Simulation summary

## AlCl₃* + CuCl* → AlCl₄* + Cu* on Al/Cu-terminated θ-CuAl₂(101)
r2SCAN+rVV10//rev-vdW-DF2 results
remark: this method puts whole depositions too far uphill
surface reaction energy ΔE, each adsorbate in its own cell: 0.57 eV

## Si(111) covered by 1 ML H (one per top Si atom), etch step (*Si)SiHF2 + H(g) → *Si• + SiH2F2(g) (H• breaking the last Si-Si back bond), 1.15 nm² cell
HSE06-D3(BJ)//r2SCAN+rVV10 results
remark: this method missed its lab check on barriers; no saddle was found; semilocal DFT tends to lower or remove radicals' barriers
maximum energy climb along the path through desorption, from any state to a later one: 0.29 eV

## Hf2Si2O5N2 with an amorphous structure, reaction Si-N + HCl → Si-Cl + H-N of one molecule with one Si-N bond, at one 1.75 Å bond picked for a low transition state, with the attacked Si bonded to 2 O and 2 N, and the leaving N to 3 Si at angles of 110° and 120° to the bond
r2SCAN+rVV10 results
remark: a learned potential made the glass; other bonds change too; the attacked bond doesn't fully break; a higher saddle may lie on the way
ZPE correction to the TS energy (relative to the gas-phase molecule and the empty glass): 0.01 eV

## AlN, Li_{Al} defect, net spin 2 μB at charge 0 and 1 μB at charge -1
HSE06 hybrid DFT results
remark: the carrier changes its orbital on the way; such barriers missed their lab check, and real ones can be far lower
Eb (Marcus), hole capture, q = -1: 0.06 eV

## the aqueous cleavage of the Ge-Si bond of Ge(SiH3)(OH)2-SiH3 (a cluster model of SiGe) by HF, 2 further explicit waters, etchant at 1 mol/L, direct path with no adduct
ωB97M-V/C-PCM//B3LYP-D4 results
remark: this method missed its lab check; ωB97M-V's barriers for Ge and SiGe are far above those from measured etch rates
Δ‡G at 25 °C (greatest increase from the reactants or any preceding local minimum): 171.1 kJ/mol
log10 of the Eyring rate constant per bond (s⁻¹) at 25 °C and 1 M etchant: -17.2

## anatase-type TiO2 with a clean exposed (101) plane, ordered monolayer of the alcohol C10H5F17O (R-OH → RO* + H*, R = 1H,1H,2H,2H-perfluorodecyl, H* on a surface anion), 2.07 molecules per nm², 2 per cell
optB88-vdW on rev-vdW-DF2 geometries results
remark: this kind of calculation missed its lab check; such changes were mostly too negative
work function change upon coating (vacuum level shift, no band bending): -0.74 eV

## inward diffusion of O at the Ru(10-11) surface, the most weakly bound atom of an adsorbed layer of 15.1 O atoms/nm² (10 per cell), with the others left on the surface, from its most stable site on the surface to that up to 2.15 Å deep
RPBE + harmonic transition-state theory on rescaled rev-vdW-DF2 geometries and vibrations results
remark: not checked against measurements; a lower route may have been missed; the highest saddle may be that of a move along the surface
log₁₀(k/s⁻¹) at 200 °C: -12.9
log₁₀(k/s⁻¹) at 300 °C: -8.4
log₁₀(k/s⁻¹) at 400 °C: -5.2

## β-Ga2O3 in C2/m, Be_{Ga}-Zn_{Ga} associate, in its lowest form at each charge
DD-r2SCAN results
remark: the supercell may bias an open shell's anisotropy; not checked against measurements
lowest diagonal component of the elastic dipole tensor in its principal axes, for charge state -1 and a Fermi level at the valence band edge (positive if it swells the crystal): -5.4 eV
intermediate principal value of the elastic dipole tensor (positive = expansive) for charge state -1, Fermi level at the VBM: -4.5 eV
largest eigenvalue of the defect force-dipole tensor at charge -1, with the Fermi level at the valence band edge (positive when the defect expands the lattice): -1.1 eV

## wurtzite Al0.75Sc0.25N with Si on 6.25% of the cation sites and compensating vacancies on 2.08% of the cation sites, (0001) film at +3% biaxial strain, one quasi-random Al32Sc12Si3N48 cell, lowest unconstrained path found for polarization reversal in 48 formula units
GGA-PBEsol results
remark: not checked against measurements
ΔEsw (switching barrier): 43.6 meV per formula unit

## initially bare α-Al2O3(0001), then modified (added HF: 0.7 per nm²), recoil ejection of F from the surface, kick along the outward normal to the F atom, which has 1 F-Al bond to the surface and is outermost, 1.37 nm² cell at 0 K
r2SCAN molecular dynamics results
remark: not checked against measurements; the fragment may still share charge with the slab where its flight was stopped
outward kinetic energy of escaped fluorine (estimated, 8.389 eV recoil): 0.38 eV

## N_O near the a-Al2O3/a-InGa3Zn2O8 interface, 1.2 Å into the amorphous Al2O3 from interface 1, at a site bonded to 2 Al + 1 Ga
HISS results
remark: one site in one model; not converged with the cell's size; the same calculation in HSE06 missed its lab check
trap energy ET − EV for the +1/0 transition, with respect to the a-InGa3Zn2O8 valence band: 2.26 eV

## Si on Ga's site with added H near the interface of Al2O3 on GaN(0001), 0.9 Å into the GaN from interface 1, the Ga face, (0001), of GaN against Al2O3
TASK results
remark: one site in one model; the passivant doesn't stay bonded at the defect; the same calculation in HSE06 missed its lab check
+2/0 trap level above the GaN valence band edge: 2.36 eV

## clean GaSb(110), reaction SbH3(g) → SbH2* + H* (dissociative adsorption; SbH2 goes to the Ga atom and H to the Sb atom) at two bonded surface atoms (bare Ga and bare Sb), 1.58 nm² cell
rev-vdW-DF2//r2SCAN+rVV10 results
remark: not checked against measurements
energy of adsorption before reaction, with negative values for bound states: -0.49 eV
energy change on going from the separated reactants to the product: -0.31 eV

## TiN(111), with a full layer of NH in the places of the next N, Si atom (in C4H13N2Si; bonded to H and 2 N, and to N of the surface) of the adsorbed product of the step N-H* + SiH(NMe2)3 → N-SiH(NMe2)2* + HNMe2, coverage 1.08 per nm²
r2SCAN ΔSCF on r2SCAN+rVV10 geometries results
remark: not checked against measurements; an idealized termination; the product may have lower forms; the hole is probably overscreened in this small cell
core-level Si 2p3/2 binding-energy shift (relative to Si bonded to H and 3 N in gaseous SiH(NMe2)3, after adding the adsorbate-free surface's work function): -2.19 eV
final-state (screening) part of the Si 2p3/2 shift (relative to Si bonded to H and 3 N in gaseous SiH(NMe2)3, after adding the adsorbate-free surface's work function): -1.90 eV

## tetragonal Ru2Al3 in I4/mmm, Zn_{Ru} defect, rich limits set by the pure elements or spontaneous vacancies, ignoring other compounds
r2SCAN meta-GGA results
remark: not checked against measurements
Zn impurity formation energy in the Ru-rich limit, referenced to bulk Zn: 1.62 eV
Zn impurity formation energy in the Al-rich limit, referenced to bulk Zn: -0.30 eV

## low-density amorphous InGaZnO4 (5.53 g/cm³), O atom (of a hydroxyl; neighbours Zn at 2.03 Å (which has 4 O), Zn at 2.05 Å (4 O), In at 2.47 Å (6 O); H at 0.968 Å; 0.97 Å from the defect) at interstitial H (charge +1; as a hydroxyl; nearest metals Zn at 2.5 Å, Zn at 2.5 Å, In at 2.8 Å, Zn at 3.4 Å and In at 3.5 Å), 1 eV broadening, energy scale calibrated to ZnO's measured peak
r2SCAN with half a core hole results
remark: not checked against measurements; a learned potential made the glass
O K-edge absorption cross section at the 1st of 3 peaks: 1.33 Mb
cross section at the 2nd of 3 maxima in the O K-edge NEXAFS: 1.18 Mb
absolute height of the 3rd of 3 oxygen K-edge absorption peaks: 0.58 Mb

## RuSi in Pm-3m, La migration by the vacancy mechanism, on Si's site, paired with a vacancy of Si, rich limits set by the pure elements or spontaneous vacancies, ignoring other compounds
optB86b-vdW on r2SCAN geometries results
remark: the same calculation in r2SCAN missed its lab check; diffusion in real samples may be far faster
activation energy of diffusion with equilibrium vacancies, Ru-rich: 1.29 eV
activation energy of diffusion with equilibrium vacancies, Si-rich: 1.89 eV

## transition state of the gas-phase protolysis Si(CH3)3(N(CH3)2) + CH3SH → Si(CH3)2(N(CH3)2)(SCH3) + CH4, singlet path
ωB97X-D3(BJ) results
abs(ν_imag): 865 cm⁻¹
internuclear distance R(Si–H) of the additional bond between the two reactant fragments: 1.84 Å
bond order (Mayer) of the additional Si···H bonding interaction between the reactants: 0.16
overall charge on the first reactant's atoms by Hirshfeld (stockholder) partitioning: 0.23 e

## polar orthorhombic (Pca21) HfO2 with Ba on 6.25% of the cation sites and compensating vacancies on 3.12% of the O sites, (001) film at -2% biaxial strain, one quasi-random Hf30Ba2O62 cell
r2SCAN+rVV10 results
mass density: 10.458 g/cm^3
effective phonon frequency of the polar modes: 315 cm⁻¹

## amorphous In-Ga-Zn oxide (In:Ga:Zn = 3:1:1), In atom (bonded to 5 O; 3.88 Å from the defect) at interstitial H (charge -1; as a hydroxyl; nearest metals Ga at 2.4 Å, In at 2.5 Å, In at 2.6 Å, Ga at 2.9 Å and In at 3.1 Å)
r2SCAN meta-GGA results
remark: such values missed their lab check, which had only other elements; a learned potential made the glass; it may ionize in a larger cell; metals trap two of the electrons, and in HSE06 such forms are almost never as stable as charge +1; includes a lasting rearrangement of the glass
QCC C_Q for In-115: 126 MHz
asymmetry parameter of the nuclear quadrupole interaction: 0.42

## a-InGaZnO (In:Ga:Zn = 4:1:1), In atom (bonded to 5 O; 3.46 Å from the defect) at an O vacancy (charge 0; the missing O was bonded to 4 In; nearest metals In at 1.8 Å, In at 2.1 Å, In at 2.2 Å, In at 2.8 Å and In at 3.5 Å)
r2SCAN meta-GGA results
remark: not checked against measurements; a learned potential made the glass; includes a lasting rearrangement of the glass; with the core hole its sign may differ
initial-state contribution to the In 1s binding energy shift from the average over In atoms in the defect-free film: 0.38 eV
defect-induced initial-state shift in the In 1s binding energy of the same atom: 0.02 eV

## amorphous indium-gallium oxide (1:5 In:Ga), Ga atom (bonded to 4 O; 3.55 Å from the defect) at an O vacancy holding two H (charge +2; as one H on metal and a hydroxyl; the missing O was bonded to 1 In and 2 Ga; nearest metals Ga at 1.8 Å, Ga at 1.9 Å, In at 2.3 Å, Ga at 3.1 Å and Ga at 3.3 Å)
HSE06 on r2SCAN geometries results
remark: such values missed their lab check; a learned potential made the glass
⁷¹Ga quadrupole coupling C_Q (eQV_zz/h): -26.9 MHz

## rutile GeO2 in P42/mnm, interstitial Pd, in the lowest form on its migration path
GGA-PBEsol results
remark: a rival form or path lies close; not checked against measurements
minimum principal component of the elastic dipole tensor for q = 0 (positive = expansive): 24.9 eV
second-largest principal component of the elastic dipole tensor for charge state 0 (positive if the defect expands the lattice): 26.0 eV
maximum eigenvalue of the elastic dipole tensor Pij for q = 0 (positive = expansive): 34.4 eV

## La-doped Pbcn HfO2 (6.25 cat.% La) with compensating O vacancies on 1.56% of O sites, clamped to the polar phase's (001) plane at -3% biaxial strain, in its own lowest orientation, one quasi-random Hf30La2O63 cell
r2SCAN+rVV10 results
remark: not checked against measurements
total energy relative to the ferroelectric orthorhombic (Pca2_1) film: 17.3 meV per formula unit